Calculated properties

compound, case, functional, remark, result
a-MgSiO3, "reaction Si-O + H2O → Si-OH + H-O of one molecule with one Si-O bond, at one 1.6 Å bond of the attacked SiO4 unit, selected for low transition-state energy, the leaving O bound to 1 Si and 3 Mg at 116°, 118° and 139° from the bond", transition-state theory on r²SCAN+rVV10, "not checked against measurements; a learned potential made the glass; other bonds change too; the search is unsure in glasses with a metal; includes the molecule's move from another atom, where it may react more easily; rough, as the saddle's unstable mode wasn't resolved; the attacked bond doesn't fully break; no tunnelling or back reaction", log10 of the rate constant in s⁻¹ from the pre-reaction complex at 400 °C 4.1; log10 of the rate constant in s⁻¹ from the pre-reaction complex at 900 °C 8.1
hydrogenated amorphous silicon-carbon alloy (a-SiC:H) with 42 at.% H (model composition Si40C44H60), "reaction Si-H + H2O → Si-OH + H2 of one molecule with one Si-H bond, single 1.48 Å bond chosen as typical, d(Si–H) = 1.48 Å and d(Si–C) = 1.92, 1.93, 2.03 Å at the attacked Si, leaving H coordinated to 1 Si", transition-state theory on r²SCAN+rVV10, not checked against measurements; the glass is a bond-switching model; may be several orders of magnitude too high; no tunnelling or back reaction, "log10 of the rate constant in s⁻¹ from the pre-reaction complex at 25 °C -20.9; log10 of the reaction rate per bond in s⁻¹ at 25 °C, in equilibrium with the gas at 1 bar -25.5"
methylated silica glass (SiCOH) with equal numbers of methyl groups and Si atoms (simulation cell Si22C22O33H66), "reaction Si-O + H2 → Si-H + H-O of one molecule with one Si-O bond, at one Si–O–Si linkage of 137°, 1.64 Å breaking bond selected for a low-energy saddle point, target Si bonded to 2 O and 2 C, leaving O to 2 Si", transition-state theory on r²SCAN+rVV10, not checked against measurements; the glass is a bond-switching model; may be several orders of magnitude too high; no tunnelling or back reaction, "log10 of the rate constant in s⁻¹ from the pre-reaction complex at 25 °C -30.9; log10 of the reaction rate per bond in s⁻¹ at 25 °C, in equilibrium with the gas at 1 bar -36.1"
organosilicate glass (SiCOH) with two methyl groups to three Si (modelled as Si27C18O45H54), "reaction Si-O + HBr → Si-Br + H-O of one molecule with one Si-O bond, at one 1.62 Å bond picked as typical, with the attacked Si bonded to 4 O, and the leaving O to 2 Si at an angle of 139° to the bond", transition-state theory on r²SCAN+rVV10, "not checked against measurements; the glass is a bond-switching model; may be several orders of magnitude too high; rough, as the saddle's unstable mode wasn't resolved; no tunnelling or back reaction", "log10 of the rate constant in s⁻¹ from the pre-reaction complex at 25 °C -15.6; log10 of the reaction rate per bond in s⁻¹ at 25 °C, in equilibrium with the gas at 1 bar -17.1"
gas-phase reaction AlH2(acac) → AlH(CH3C(O)CHC(CH2)O) + H2, acac: acetylacetonate, transition-state theory on CCSD(T)//PBE0-D3(BJ) with Lindemann falloff, the same calculation in ωB97M-V missed its lab check on main-group rates, log10(k/s⁻¹) at 300 °C and 100 Pa N2 -5.3
non-crystalline SiCN hydrogenated to 21 at.% H (cell formula Si46N32C26H28), "reaction Si-H + NH3 → Si-NH2 + H2 of one molecule with one Si-H bond, for a single site chosen for its low-energy transition state, bond length 1.49 Å, the Si under attack bound to 1 H and 3 C and the departing H to 1 Si", transition-state theory on r²SCAN+rVV10, not checked against measurements; the glass is a bond-switching model; other bonds change too; this glass's gap and easiest reactions may be those of defects; may be several orders of magnitude too high; the highest of 2 saddles; no tunnelling or back reaction, "log10 of the rate constant in s⁻¹ from the pre-reaction complex at 25 °C -10.6; log10 of the reaction rate per bond in s⁻¹ at 25 °C, in equilibrium with the gas at 1 bar -11.7"
gas-phase reaction SiH3N(C(CH3)(NCH(CH3)2))(CH(CH3)2) → CH3CH(CH3)NC(CH3)NC(CH3)CH3 + SiH4, -, transition-state theory on PBE0-D3(BJ) with Lindemann falloff, the same calculation in ωB97M-V missed its lab check on main-group rates, log10(k/s⁻¹) at 300 °C and 100 Pa N2 -7.1
a-HfO2, "reaction Hf-O + H2 → Hf-H + H-O of one molecule with one Hf-O bond, for one 2 Å Hf–O linkage taken as typical, its attacked Hf having 5 bonds to O and its outgoing O bridging 4 Hf at 102°, 108° and 123° to the linkage", transition-state theory on r²SCAN+rVV10, "not checked against measurements; a learned potential made the glass; other bonds change too; may be several orders of magnitude too high; the search is unsure in glasses with a metal; includes the molecule's move from another atom, where it may react more easily; rough, as the saddle's unstable mode wasn't resolved; the attacked bond doesn't fully break; a higher saddle may lie on the way; no tunnelling or back reaction", log10 of the rate constant in s⁻¹ from the pre-reaction complex at 25 °C 0.5
the gas-phase reaction Al(dmap)Cl2 → AlHCl2 + CH3N(CH3)CH2C(CH3)O, dmap: 1-dimethylamino-2-propoxide, transition-state theory on PBE0-D3(BJ) with Lindemann falloff, the same calculation in ωB97M-V missed its lab check on main-group rates; the saddle lies below the separated products, log10(k/s⁻¹) at 300 °C and 100 Pa N2 -8.6
amorphous organosilica (SiCOH) with a quarter of its siloxane linkages replaced by Si-CH2-Si (represented by Si32C16O48H32), "reaction Si-C + HCl → Si-Cl + H-C of one molecule with one Si-C bond, one bond selected for low E_TS, r = 1.87 Å, θ(Si–C–X) = 109°/110°/111°, nearest neighbors of attacked Si: 2 O and 2 C, of leaving C: 2 H and 2 Si", transition-state theory on r²SCAN+rVV10, not checked against measurements; the glass is a bond-switching model; may be several orders of magnitude too high; no tunnelling or back reaction, "log10 of the rate constant in s⁻¹ from the pre-reaction complex at 25 °C -16.0; log10 of the reaction rate per bond in s⁻¹ at 25 °C, in equilibrium with the gas at 1 bar -16.0"
gas-phase reaction SiI3N(CH3)2 → CH3NCH2 + SiHI3, -, transition-state theory on CCSD(T)//PBE0-D3(BJ) with Lindemann falloff, the same calculation in ωB97M-V missed its lab check on main-group rates, log10(k/s⁻¹) at 300 °C and 100 Pa N2 -14.1
gas-phase reaction Hf(N(CH3)2)4 → HfH(N(CH3)2)3 + CH3NCH2, -, transition-state theory on r²SCAN-D4//PBE0-D3(BJ) with Lindemann falloff, the same calculation in ωB97M-V missed its lab check on main-group rates; the saddle lies below the separated products, log10(k/s⁻¹) at 300 °C and 100 Pa N2 -3.3
gas-phase reaction Al(CH3CH(CH2)CH3)2I → AlH(CH3CH(CH2)CH3)I + CH3C(CH2)CH3, -, transition-state theory on ωB97M(2)//PBE0-D3(BJ) with Lindemann falloff, the same calculation in ωB97M-V missed its lab check on main-group rates; the saddle lies below the separated products, log10(k/s⁻¹) at 300 °C and 100 Pa N2 2.4
"SiOCN (amorphous, 11 at% H, model formula Si40O40N18C10H14)", "reaction Si-O + H2O → Si-OH + H-O of one molecule with one Si-O bond, for cleavage of one typical 1.63 Å bond between the Si under attack (bound to 2 O, 1 N, 1 C) and the departing O (bound to 2 Si, bond angle 126°)", transition-state theory on r²SCAN+rVV10, not checked against measurements; the glass is a bond-switching model; may be several orders of magnitude too high; the attacked bond doesn't fully break; no tunnelling or back reaction, "log10 of the rate constant in s⁻¹ from the pre-reaction complex at 25 °C -21.3; log10 of the reaction rate per bond in s⁻¹ at 25 °C, in equilibrium with the gas at 1 bar -21.3"
gas-phase reaction Al(C2H5)2(CH3O) → AlH(C2H5)2 + HCHO, -, transition-state theory on ωB97M-V//PBE0-D3(BJ) with Lindemann falloff, this method missed its lab check on main-group rates; the saddle lies below the separated products, log10(k/s⁻¹) at 300 °C and 100 Pa N2 -4.3
gas-phase reaction CH2ICHO → CH2CO + HI, -, transition-state theory on ωB97M(2)//ωB97M-V with Lindemann falloff, the same calculation in ωB97M-V missed its lab check on main-group rates, log10(k/s⁻¹) at 300 °C and 100 Pa N2 -7.7